Computed values

Calculations on ErCuO2 (R-3m) with r²SCAN+U yield a highest vibration at Γ, without the longitudinal shift of 677 cm⁻¹, a share of the strongest infrared line in the strength of all of 63 %, a strength of the strongest infrared line of 1307 km/mol per formula unit, a strength per volume of all the infrared lines of 35.15 km/mol per Å³ and a frequency of the strongest infrared line of 319 cm⁻¹.
With r2SCAN, we obtain for CaZr2N3 (C2/m) a density of 5.77 g/cm³, an energy above competing phases of 12 meV/atom, a cohesive energy of 6.46 eV/atom and a states at Fermi level of 0.20 per eV per atom.
Calculations on chalcopyrite beryllium silicon nitride with time-dependent LDA yield a main peak of electron energy loss by TDDFT of 24.1 eV.
Calculations on ordered Mg0.25Hg0.75As4 (P21) with r2SCAN yield a shear modulus of 16 GPa and a Young's modulus of 43 GPa.
Calculations on wurtzite BeS (P63mc) with r²SCAN+rVV10 yield a theoretical band gap of 4.01 eV. In experiments on BeS (F-43m), the band gap is 5.5 eV.
Calculations on a (31-1) slab of Li2Mn2N3 (C2/m) with r2SCAN yield a work function of 3.79 eV.
Calculations on Al4B6O15 (R3) (temperature: 300) with r2SCAN yield a lattice thermal conductivity in its best direction at 300 K by the Boltzmann equation in r2SCAN of 24.46 W/(m K), a mean lattice thermal conductivity with one isotope of each element at 300 K by the Boltzmann equation in r2SCAN of 15.59 W/(m K), a share of the heat-carrying phonons' scattering that is by four-phonon collisions at 300 K by the Boltzmann equation in r2SCAN of 4.8 %, a free path beyond which half of the heat is carried at 300 K by the Boltzmann equation in r2SCAN of 82.2 nm, a lattice thermal conductivity along a at 300 K by the Boltzmann equation in r2SCAN of 11.05 W/(m K) and a lattice thermal conductivity along b at 300 K by the Boltzmann equation in r2SCAN of 11.05 W/(m K).
Calculations on Sc2TcCu (Fm-3m) (spin-orbit: if heavy) with r2SCAN yield a phonon-limited resistivity at 300 K along the best direction in r2SCAN, with any correction for spin-orbit coupling of 11.53 μΩ cm, a ratio of the highest to the lowest resistivity by direction in r2SCAN, with any correction for spin-orbit coupling of 1.00, a phonon-limited resistivity at 77 K by Ziman's formula in r2SCAN, with any correction for spin-orbit coupling of 1.58 μΩ cm, a rise of the phonon-limited resistivity with temperature at 300 K in r2SCAN, with any correction for spin-orbit coupling of 0.371 % per K, a Drude lifetime of the electrons at 300 K of 21.8 fs and a plasma energy in r2SCAN of 4.42 eV.
With r2SCAN, we obtain for Ho8Bi3O8Te (C2/m) a shear modulus of 38 GPa and a Young's modulus of 98 GPa.
Calculations on ScZrV2O6 (R3) with r2SCAN yield a density of 4.90 g/cm³, an energy above competing phases of 59 meV/atom and a cohesive energy of 6.76 eV/atom.
With r2SCAN, we obtain for diplatinum silicide (Pt2Si) (P63/mmc) a root-mean-square Fermi velocity of 6.19 10⁵ m/s, a plasma frequency along a of 5.45 eV, a plasma frequency along b of 5.45 eV and a plasma frequency along c of 4.72 eV.
Calculations on Cs2AlBi2 (Pnma) with r²SCAN+rVV10 yield a formation energy of -0.45 eV per atom.
Calculations on CuCoO2 (P42/mmc) with r²SCAN+U yield a shear modulus of 28 GPa and a Young's modulus of 79 GPa.
With r2SCAN, we obtain for Be2ScSbO6 (R-3) (temperature: 300) a lattice thermal conductivity along c at 300 K by the Boltzmann equation in r2SCAN of 17.59 W/(m K) and a ratio of the lattice thermal conductivity to the linear expansion at 300 K in r2SCAN of 5.55 MW/m.
Calculations on FeNi3 (P63/mmc) with r2SCAN yield a shear modulus of 99 GPa and a Young's modulus of 256 GPa.
Calculations on ordered Hg0.4Zn0.6Se (Imm2) with r²SCAN+rVV10 yield a density of 6.64 g/cm³, an energy above competing phases of 19 meV/atom and a cohesive energy of 2.58 eV/atom.